Relaxed structures from a DFT study of interstitial H near the interface of amorphous ZrO2 on amorphous Al2O3

They can include metastable forms and reference structures, such as a clean host or a free molecule. Learned potentials proposed many of the starting structures, and made any amorphous part.

A periodic cell (Al52HO158Zr40, net moment 1 μB), relaxed in r2SCAN:
251
Lattice="11 0 0 0 11 0 0 0 23.5601" pbc="T T T"
O 0.725 4.512 0.112
Al 3.305 7.136 0.071
Zr 0.045 6.564 0.161
Zr 4.597 2.216 0.402
Zr 1.109 9.475 0.354
O 2.313 0.16 0.536
O 9.629 3.146 0.499
O 3.748 5.409 0.543
O 6.867 7.065 0.467
Zr 8.096 1.966 0.799
O 10.088 8.322 0.986
Zr 4.487 9.964 1.044
H 7.581 10.748 1.002
Zr 7.959 8.532 1.217
O 1.663 7.56 1.287
O 8.509 10.914 1.291
O 4.372 7.769 1.427
O 7.476 4.869 1.532
O 0.847 1.942 1.656
Zr 5.377 5.766 1.843
O 6.346 9.792 1.75
O 4.349 1.03 1.979
O 4.998 3.632 1.972
O 10.298 5.841 2.088
Zr 0.068 3.825 2.168
O 0.722 9.863 2.338
O 6.975 1.599 2.524
O 3.302 9.837 2.694
Zr 2.071 0.583 2.758
Zr 10.558 8.115 2.995
O 1.7 4.325 3.053
O 6.756 6.803 3.245
Zr 2.97 7.896 3.241
O 8.537 9.057 3.18
Zr 8.376 5.41 3.298
O 3.99 6.127 3.379
Zr 5.21 2.352 3.56
O 9.558 3.631 3.574
Zr 7.393 10.796 3.554
O 1.2 7.079 3.945
O 3.319 1.571 4.107
O 9.094 0.763 4.161
O 6.97 3.958 4.166
O 9.429 6.978 4.395
O 0.994 0.753 4.47
O 6.025 9.549 4.457
Zr 2.762 4.915 4.621
O 4.46 3.844 4.724
Zr 7.479 7.955 4.891
O 10.917 9.037 4.909
Zr 8.381 2.552 4.992
O 6.548 1.404 5.051
O 3.416 8.364 5.148
Zr 10.395 10.862 5.524
O 1.787 3.375 5.633
O 7.512 6.021 5.695
O 8.423 9.714 5.665
Zr 0.137 7.164 5.832
Zr 2.364 1.401 5.981
Zr 5.895 4.715 5.992
O 1.714 5.875 6.135
Zr 4.768 9.424 6.166
O 4.194 0.404 6.292
O 10.037 1.983 6.278
O 10.24 5.395 6.441
O 4.219 5.875 6.468
O 6.467 8.293 6.646
O 7.756 3.534 6.67
O 1.327 10.858 6.784
O 4.915 3.216 7.2
Zr 0.733 4.132 7.227
O 1.065 8.04 7.422
Zr 5.765 1.36 7.511
Zr 8.48 5.362 7.582
Zr 7.854 9.572 7.649
O 9.944 10.445 7.572
O 7.784 0.789 7.657
Zr 2.92 6.867 7.692
O 1.596 2.341 7.918
O 8.973 7.549 7.852
O 6.435 5.288 7.998
O 3.728 8.732 7.97
O 5.836 10.3 7.976
Zr 9.537 1.61 8.258
O 10.006 3.747 8.422
Zr 0.75 9.848 8.444
O 1.574 5.434 8.54
O 3.984 0.986 8.886
Zr 5.096 4.199 9.035
O 6.173 2.397 9.269
O 4.108 6.057 9.431
O 0.015 0.746 9.517
O 8.611 5.6 9.608
O 8.453 9.5 9.637
Zr 4.308 10.036 9.559
Zr 2.236 1.767 9.792
O 3.217 3.64 9.789
O 2.19 10.416 9.834
Zr 9.422 7.515 9.957
O 0.071 8.71 10.048
O 8.935 2.179 10.124
O 5.804 8.501 10.171
O 2.296 7.405 10.297
Zr 2.12 5.338 10.51
O 0.817 3.712 10.65
Zr 9.607 4.066 10.625
O 5.777 10.966 10.741
O 5.598 4.067 11.084
O 10.653 6.085 11.103
Zr 4.495 7.27 11.095
Zr 5.611 1.91 11.171
Zr 7.26 9.67 11.25
Zr 10.159 0.841 11.461
O 3.685 1.612 11.47
O 3.681 9.109 11.478
O 8.411 7.877 11.636
Zr 1.557 8.95 11.581
O 1.269 1.425 11.766
O 8.172 0.406 11.977
O 8.25 4.468 12.162
O 3.255 5.91 12.216
O 6.167 6.578 12.24
O 10.162 2.719 12.277
Al 6.529 4.846 12.298
O 10.918 10.095 12.31
Al 0.868 3.164 12.375
Al 2.718 1.214 12.926
Al 10.776 6.285 12.877
O 6.44 2.142 12.997
O 1.143 7.458 13.037
O 0.675 4.779 13.215
Al 7.541 7.368 13.164
O 6.959 9.121 13.228
O 2.093 10.46 13.406
Al 8.093 1.365 13.556
O 2.206 2.892 13.551
O 9.11 6.329 13.707
O 4.227 0.641 13.847
Al 2.754 6.589 13.819
O 9.791 0.738 13.885
O 6.624 4.647 14.061
Al 8.41 4.57 14.15
Al 0.291 10.668 14.071
O 3.554 8.188 14.159
Al 3.559 10.008 14.441
Al 5.593 1.534 14.452
O 8.64 2.839 14.484
O 4.376 5.875 14.687
O 7.013 0.487 14.763
Al 1.515 4.069 14.844
O 6.768 7.31 14.941
Al 6.844 9.721 14.888
O 0.837 1.186 15.084
Al 10.209 2.115 15.11
Al 4.907 7.542 15.209
Al 5.406 4.632 15.318
O 1.939 5.813 15.255
O 10.794 9.64 15.427
O 10.821 3.825 15.498
O 5.172 9.497 15.472
O 5.205 2.845 15.578
O 8.209 9.178 15.868
O 8.412 5.206 15.988
O 3.021 10.756 15.966
Al 8.187 7.308 16.115
Al 2.162 1.303 16.236
O 2.368 3.163 16.173
O 9.96 7.074 16.408
O 9.617 1.217 16.524
Al 10.216 5.171 16.616
Al 9.314 10.416 16.569
Al 0.032 8.45 16.712
O 4.319 7.374 16.876
Al 2.221 6.231 16.994
O 5.843 4.882 17.08
Al 4.338 10.282 17.174
Al 5.476 2.412 17.337
O 1.608 7.905 17.34
O 5.245 0.744 17.383
Al 7.628 4.639 17.525
O 7.224 2.831 17.585
O 0.682 5.49 17.55
O 7.347 7.155 17.707
Al 8.497 1.642 17.784
O 8.01 10.963 17.845
O 2.411 1.516 17.948
O 10.319 9.682 17.855
Al 2.485 3.359 17.961
Al 5.606 7.627 18.025
O 9.549 4.324 18.107
O 3.154 5.162 18.067
O 5.548 9.354 18.232
O 2.972 10.054 18.401
O 4.344 3.139 18.578
Al 4.857 4.968 18.622
Al 2.121 8.643 18.871
Al 6.918 10.189 18.945
O 1.119 3.53 19.141
Al 0.111 5.045 19.228
O 7.603 5.096 19.27
O 9.147 2.002 19.359
O 5.282 6.565 19.367
Al 2.631 0.479 19.454
Al 8.01 6.926 19.476
Al 10.634 10.341 19.486
O 9.746 6.801 19.653
O 7.686 8.806 19.749
O 0.802 0.598 19.767
Al 8.791 3.797 19.775
O 0.669 8.96 19.84
O 1.118 6.208 20.181
O 3.033 7.901 20.156
O 6.688 0.399 20.29
Al 0.932 2.28 20.381
O 5.304 4.395 20.407
O 2.686 1.976 20.477
Al 3.918 3.184 20.554
Al 0.006 7.526 20.6
O 10.221 4.229 20.737
O 9.411 10.718 20.693
Al 8.26 1.231 20.757
O 3.707 10.619 20.767
O 7.804 2.998 21.043
Al 2.688 6.298 21.002
Al 5.689 6.05 21.154
O 7.251 6.911 21.194
O 2.967 4.514 21.342
Al 5.248 0.252 21.434
Al 3.938 8.863 21.372
Al 7.221 8.647 21.456
O 5.009 2.185 21.569
O 5.633 9.34 21.668
Al 6.315 3.422 21.762
O 4.311 6.934 21.93
O 0.404 2.399 22.094
O 0.064 8.063 22.29
O 8.395 1.008 22.546
Al 10.351 3.874 22.532
O 6.33 5.002 22.535
Al 9.403 10.559 22.479
O 1.955 6.358 22.663
O 8.285 9.2 22.737
O 9.393 5.522 22.93
O 3.114 8.919 23.041
Al 2.486 4.547 23.108
O 10.986 10.959 23.127
O 5.119 0.327 23.221
O 2.734 2.774 23.434
Al 1.225 1.522 23.481
O 6.538 2.711 23.457
Al 7.699 5.606 23.453

A periodic cell (Al52HO158Zr40, charge -1), relaxed in r2SCAN:
251
Lattice="11 0 0 0 11 0 0 0 23.5601" pbc="T T T"
O 0.73 4.507 0.087
Al 3.296 7.144 0.086
Zr 0.057 6.571 0.156
Zr 4.598 2.208 0.41
O 6.832 7.055 0.443
Zr 1.115 9.48 0.364
O 2.327 0.166 0.529
O 9.634 3.138 0.486
O 3.751 5.418 0.543
Zr 8.101 1.961 0.809
O 10.109 8.342 0.957
H 7.625 10.7 0.966
Zr 4.511 9.96 1.059
O 1.702 7.558 1.27
Zr 7.973 8.451 1.294
O 8.524 10.92 1.303
O 4.38 7.776 1.433
O 7.471 4.866 1.495
O 0.848 1.931 1.638
Zr 5.391 5.782 1.842
O 6.352 9.801 1.776
O 4.372 1.031 1.987
O 4.995 3.639 1.961
O 10.387 5.833 2.086
Zr 0.068 3.813 2.153
O 0.732 9.875 2.321
O 6.995 1.637 2.547
O 3.308 9.842 2.7
Zr 2.065 0.579 2.75
O 1.724 4.278 3.031
Zr 10.498 8.075 2.977
Zr 8.45 5.497 3.188
O 6.772 6.857 3.216
Zr 2.955 7.903 3.24
O 8.547 9.104 3.226
O 3.991 6.143 3.382
O 9.55 3.636 3.537
Zr 7.373 10.8 3.534
Zr 5.211 2.386 3.568
O 1.215 7.031 3.947
O 3.316 1.575 4.105
O 9.065 0.771 4.186
O 6.933 3.987 4.168
O 9.433 6.978 4.439
O 0.983 0.759 4.462
O 6.022 9.568 4.48
Zr 2.732 4.93 4.591
O 4.429 3.864 4.73
Zr 7.477 7.963 4.905
O 10.946 9.04 4.906
Zr 8.361 2.591 4.959
O 6.519 1.438 5.078
O 3.401 8.375 5.154
Zr 10.383 10.854 5.513
O 1.758 3.385 5.622
O 7.478 6.062 5.747
O 8.441 9.688 5.705
Zr 0.162 7.176 5.811
Zr 2.35 1.418 5.962
Zr 5.895 4.724 5.983
O 1.726 5.87 6.15
Zr 4.755 9.432 6.169
O 4.181 0.414 6.302
O 10.034 2.002 6.274
O 10.243 5.427 6.473
O 4.237 5.902 6.499
O 7.755 3.555 6.66
O 6.45 8.318 6.662
O 1.327 10.872 6.784
O 4.903 3.223 7.196
Zr 0.727 4.144 7.224
O 1.065 8.045 7.426
Zr 5.768 1.37 7.478
Zr 8.468 5.382 7.585
O 9.947 10.457 7.579
O 7.782 0.794 7.651
Zr 2.924 6.867 7.696
Zr 7.845 9.575 7.665
O 1.603 2.358 7.918
O 8.933 7.57 7.897
O 6.435 5.278 8.025
O 3.72 8.742 7.984
O 5.826 10.322 7.992
Zr 9.536 1.616 8.238
O 10.005 3.75 8.429
Zr 0.753 9.852 8.431
O 1.573 5.439 8.552
O 3.975 0.996 8.901
Zr 5.086 4.199 9.025
O 6.164 2.397 9.259
O 4.101 6.059 9.442
O 0.024 0.763 9.514
O 8.616 5.604 9.618
Zr 4.304 10.049 9.559
O 8.462 9.53 9.661
Zr 2.227 1.768 9.787
O 3.208 3.642 9.81
O 2.184 10.415 9.843
Zr 9.421 7.524 9.967
O 0.072 8.718 10.047
O 8.93 2.177 10.12
O 5.804 8.504 10.176
O 2.294 7.408 10.317
Zr 2.113 5.337 10.515
Zr 9.604 4.061 10.614
O 0.804 3.715 10.657
O 5.769 10.968 10.761
O 5.598 4.071 11.079
O 10.658 6.091 11.108
Zr 4.488 7.274 11.095
Zr 5.596 1.917 11.156
Zr 7.254 9.675 11.255
Zr 10.155 0.838 11.445
O 3.675 1.613 11.478
O 3.681 9.114 11.488
O 8.405 7.881 11.646
Zr 1.555 8.956 11.574
O 1.258 1.424 11.772
O 8.173 0.407 11.982
O 8.248 4.47 12.164
O 3.254 5.91 12.225
O 6.162 6.581 12.245
O 10.15 2.709 12.277
Al 6.529 4.85 12.291
O 10.909 10.094 12.313
Al 0.854 3.16 12.377
Al 2.708 1.214 12.927
Al 10.775 6.286 12.879
O 6.432 2.139 12.989
O 1.141 7.459 13.048
O 0.66 4.774 13.221
Al 7.535 7.37 13.167
O 6.954 9.122 13.237
O 2.086 10.459 13.406
Al 8.09 1.369 13.551
O 2.195 2.891 13.552
O 9.108 6.332 13.711
Al 2.747 6.593 13.821
O 4.213 0.645 13.859
O 9.781 0.733 13.898
Al 8.407 4.57 14.139
O 6.622 4.65 14.056
Al 0.282 10.665 14.068
O 3.55 8.188 14.168
Al 5.588 1.537 14.447
Al 3.55 10.006 14.439
O 8.636 2.841 14.485
O 4.372 5.879 14.698
O 7.008 0.494 14.762
Al 1.51 4.062 14.843
O 6.765 7.304 14.947
Al 6.843 9.73 14.891
O 0.832 1.18 15.085
Al 10.201 2.109 15.113
Al 4.907 7.545 15.214
Al 5.41 4.638 15.316
O 1.934 5.806 15.255
O 10.792 9.637 15.429
O 10.818 3.816 15.503
O 5.172 9.499 15.472
O 5.206 2.855 15.568
O 8.207 9.177 15.867
O 8.409 5.203 15.987
O 3.007 10.736 15.967
Al 8.186 7.303 16.116
Al 2.16 1.29 16.234
O 2.365 3.153 16.171
O 9.96 7.071 16.407
O 9.612 1.213 16.53
Al 10.209 5.161 16.614
Al 9.313 10.412 16.57
Al 0.03 8.447 16.713
O 4.332 7.388 16.884
Al 2.205 6.219 16.993
O 5.848 4.879 17.079
Al 4.344 10.271 17.166
O 5.231 0.747 17.34
Al 5.472 2.411 17.324
O 1.609 7.897 17.333
Al 7.631 4.627 17.526
O 7.22 2.82 17.587
O 0.671 5.484 17.55
O 7.357 7.157 17.713
Al 8.493 1.631 17.793
O 2.407 1.504 17.945
O 10.316 9.678 17.856
O 8.009 10.951 17.851
Al 2.487 3.347 17.958
Al 5.619 7.631 18.032
O 9.541 4.304 18.098
O 3.153 5.158 18.056
O 5.564 9.361 18.236
O 2.982 10.045 18.397
O 4.339 3.134 18.561
Al 4.856 4.965 18.616
Al 2.131 8.634 18.864
Al 6.94 10.169 18.969
O 1.117 3.523 19.134
Al 0.11 5.041 19.231
O 7.61 5.088 19.27
O 9.153 1.988 19.362
O 5.29 6.559 19.363
Al 2.638 0.468 19.453
Al 8.02 6.914 19.483
Al 10.637 10.33 19.493
O 9.76 6.781 19.64
O 0.808 0.586 19.765
Al 8.793 3.784 19.774
O 7.7 8.786 19.77
O 0.675 8.947 19.824
O 1.133 6.2 20.169
O 3.042 7.897 20.15
O 6.699 0.394 20.291
Al 0.935 2.271 20.375
O 5.306 4.383 20.388
O 2.689 1.972 20.465
Al 3.921 3.178 20.554
Al 0.017 7.514 20.592
O 10.222 4.227 20.73
O 9.416 10.702 20.702
Al 8.273 1.216 20.77
O 3.712 10.614 20.762
O 7.811 2.985 21.041
Al 2.699 6.297 21.003
Al 5.69 6.035 21.149
O 7.26 6.889 21.2
O 2.975 4.511 21.337
Al 5.255 0.241 21.435
Al 3.945 8.855 21.375
Al 7.23 8.625 21.487
O 5.013 2.172 21.555
O 5.641 9.332 21.649
Al 6.32 3.399 21.762
O 4.317 6.927 21.919
O 0.407 2.395 22.081
O 0.069 8.055 22.269
Al 10.357 3.875 22.529
O 6.327 4.981 22.516
Al 9.402 10.533 22.502
O 8.4 0.991 22.552
O 1.962 6.358 22.655
O 8.284 9.181 22.762
O 9.396 5.52 22.926
O 3.129 8.918 23.035
Al 2.495 4.548 23.107
O 10.997 10.957 23.11
O 5.125 0.317 23.218
O 2.741 2.774 23.423
Al 7.691 5.614 23.425
Al 1.228 1.514 23.47
O 6.538 2.689 23.453

A periodic cell (Al52HO158Zr40, charge +1), relaxed in r2SCAN:
251
Lattice="11 0 0 0 11 0 0 0 23.5601" pbc="T T T"
Al 3.257 7.106 0.049
O 0.695 4.481 0.121
Zr 0.016 6.51 0.15
Zr 4.612 2.28 0.414
Zr 1.009 9.425 0.352
O 2.284 0.091 0.528
O 9.608 3.083 0.511
O 3.709 5.388 0.528
O 7.06 7.237 0.539
Zr 8.116 1.804 0.803
Zr 4.225 9.973 0.908
O 10.071 8.253 1.043
Zr 8.09 8.859 1.054
H 6.45 10.735 1.243
O 1.631 7.534 1.253
O 4.342 7.798 1.367
O 8.502 10.891 1.371
O 0.85 1.917 1.642
O 7.434 4.96 1.584
O 6.213 9.89 1.66
Zr 5.344 5.767 1.848
O 4.224 1.089 1.947
O 5.005 3.657 1.994
O 10.235 5.842 2.1
Zr 0.01 3.793 2.158
O 0.707 9.795 2.37
O 6.872 1.515 2.511
O 3.291 9.859 2.68
Zr 2.067 0.601 2.764
O 1.623 4.295 3.074
Zr 10.667 8.013 3.064
O 8.442 8.918 3.101
Zr 2.985 7.908 3.242
O 3.938 6.12 3.338
Zr 8.273 5.311 3.398
O 6.626 6.677 3.359
Zr 5.176 2.344 3.573
O 9.5 3.591 3.569
Zr 7.462 10.781 3.572
O 1.266 7.043 3.896
O 9.13 0.768 4.145
O 3.308 1.563 4.125
O 6.948 3.878 4.205
O 9.378 6.938 4.375
O 6.028 9.519 4.416
O 0.989 0.747 4.469
Zr 2.668 4.982 4.619
O 4.41 3.885 4.678
Zr 7.439 7.918 4.849
Zr 8.384 2.505 5.042
O 10.873 8.94 4.962
O 6.559 1.362 5.071
O 3.435 8.383 5.134
Zr 10.425 10.831 5.516
O 8.412 9.753 5.575
O 1.824 3.388 5.651
O 7.508 5.951 5.677
Zr 2.36 1.399 5.994
Zr 5.808 4.736 5.978
Zr 10.871 7.135 6.087
Zr 4.776 9.437 6.148
O 1.577 5.912 6.16
O 4.183 0.41 6.279
O 10.044 1.952 6.285
O 10.17 5.156 6.288
O 4.134 5.892 6.42
O 6.517 8.304 6.643
O 7.695 3.442 6.718
O 1.308 10.845 6.765
O 4.863 3.239 7.184
Zr 0.727 4.114 7.215
Zr 5.756 1.407 7.481
Zr 8.473 5.237 7.539
O 1.09 8.08 7.453
O 9.35 7.335 7.616
Zr 7.824 9.694 7.564
O 9.928 10.436 7.555
O 7.789 0.805 7.657
Zr 2.862 6.896 7.681
O 1.562 2.311 7.915
O 5.835 10.339 7.926
O 6.407 5.3 7.959
O 3.756 8.738 7.953
Zr 9.56 1.611 8.27
O 9.995 3.733 8.428
O 1.523 5.448 8.543
Zr 0.752 9.868 8.461
O 3.996 1.005 8.867
Zr 5.087 4.22 9.035
O 6.181 2.425 9.236
O 4.089 6.065 9.416
O 10.997 0.724 9.524
O 8.391 9.291 9.485
Zr 4.315 10.044 9.541
O 8.592 5.596 9.561
Zr 2.251 1.781 9.789
O 3.208 3.649 9.764
O 2.201 10.436 9.816
Zr 9.465 7.455 9.917
O 0.059 8.717 10.046
O 8.932 2.172 10.131
O 5.789 8.504 10.156
O 2.287 7.417 10.28
Zr 2.11 5.345 10.498
O 0.819 3.709 10.636
Zr 9.6 4.06 10.628
O 5.834 10.967 10.673
Zr 5.636 1.9 11.136
O 5.587 4.059 11.074
O 10.654 6.07 11.09
Zr 4.487 7.275 11.082
Zr 7.285 9.627 11.19
O 3.711 1.607 11.447
Zr 10.18 0.852 11.477
O 3.683 9.126 11.454
O 8.464 7.858 11.6
Zr 1.565 8.955 11.583
O 1.292 1.437 11.755
O 8.205 0.353 11.942
O 8.242 4.465 12.141
O 3.255 5.916 12.195
O 6.18 6.574 12.206
O 10.178 2.737 12.275
Al 6.52 4.84 12.288
O 10.944 10.105 12.299
Al 0.889 3.174 12.367
Al 2.743 1.22 12.912
Al 10.781 6.285 12.869
O 6.472 2.124 12.96
O 1.142 7.462 13.018
Al 7.56 7.356 13.125
O 0.701 4.792 13.198
O 6.968 9.108 13.165
O 2.112 10.468 13.399
Al 8.109 1.345 13.532
O 2.226 2.896 13.543
O 9.114 6.319 13.684
O 4.255 0.635 13.813
Al 2.759 6.586 13.803
O 9.817 0.748 13.853
O 6.621 4.63 14.05
Al 8.408 4.56 14.145
O 3.561 8.187 14.129
Al 0.319 10.676 14.062
Al 5.618 1.528 14.419
Al 3.583 10.011 14.425
O 8.644 2.828 14.464
O 7.026 0.464 14.729
O 4.386 5.864 14.654
Al 1.53 4.083 14.838
Al 6.852 9.691 14.841
O 6.776 7.323 14.903
O 0.851 1.195 15.078
Al 10.221 2.124 15.091
O 1.954 5.826 15.245
Al 4.91 7.533 15.18
Al 5.397 4.613 15.306
O 5.18 9.489 15.443
O 10.807 9.637 15.392
O 10.829 3.835 15.479
O 5.21 2.815 15.57
O 8.221 9.175 15.832
O 3.059 10.792 15.946
O 8.422 5.208 15.966
Al 8.194 7.309 16.088
Al 2.18 1.329 16.223
O 2.386 3.185 16.167
O 9.969 7.075 16.384
O 9.629 1.217 16.498
Al 9.314 10.416 16.54
Al 10.238 5.189 16.602
Al 0.045 8.449 16.675
O 4.294 7.346 16.844
Al 2.269 6.249 16.984
O 5.837 4.888 17.06
Al 4.332 10.3 17.171
Al 5.49 2.404 17.337
O 1.613 7.914 17.326
O 5.286 0.728 17.462
O 7.233 2.848 17.531
Al 7.626 4.658 17.497
O 0.716 5.494 17.529
Al 8.495 1.653 17.742
O 7.333 7.155 17.668
O 10.336 9.684 17.812
O 8.011 10.972 17.812
O 2.462 1.537 17.933
Al 2.51 3.381 17.957
Al 5.588 7.616 17.992
O 9.57 4.376 18.108
O 3.177 5.168 18.083
O 5.514 9.338 18.196
O 2.957 10.064 18.388
O 4.387 3.152 18.598
Al 4.889 4.971 18.634
Al 2.104 8.651 18.859
Al 6.863 10.233 18.883
O 1.138 3.53 19.13
Al 0.127 5.03 19.199
O 7.584 5.11 19.241
O 9.101 2.059 19.319
Al 2.651 0.494 19.437
O 5.294 6.578 19.362
Al 10.66 10.365 19.416
Al 7.971 6.951 19.45
O 0.823 0.62 19.732
O 9.696 6.863 19.664
O 7.615 8.834 19.699
Al 8.785 3.839 19.766
O 0.662 8.98 19.847
O 3.027 7.892 20.128
O 1.087 6.227 20.158
O 6.659 0.415 20.272
Al 0.959 2.29 20.376
O 2.713 1.979 20.476
O 5.322 4.422 20.457
Al 3.947 3.192 20.562
Al 10.977 7.544 20.595
O 9.409 10.784 20.563
Al 8.219 1.281 20.701
O 10.227 4.234 20.732
O 3.717 10.62 20.759
Al 2.66 6.289 20.972
O 7.805 3.047 21.054
Al 5.679 6.075 21.176
O 7.234 6.94 21.192
O 2.952 4.51 21.32
Al 3.929 8.855 21.338
Al 5.243 0.277 21.445
Al 7.201 8.681 21.402
O 5.03 2.215 21.606
O 5.615 9.351 21.72
Al 6.342 3.468 21.834
O 4.28 6.948 21.927
O 0.399 2.386 22.081
O 0.033 8.056 22.311
Al 9.462 10.628 22.308
O 8.402 1.009 22.483
Al 10.303 3.831 22.53
O 6.316 5.07 22.617
O 1.914 6.325 22.635
O 8.365 9.272 22.589
O 9.371 5.486 22.939
O 3.018 8.9 22.988
Al 2.453 4.523 23.083
O 10.987 10.957 23.083
O 5.108 0.352 23.245
O 2.723 2.751 23.411
Al 1.233 1.513 23.465
O 6.573 2.712 23.496
Al 7.706 5.697 23.51
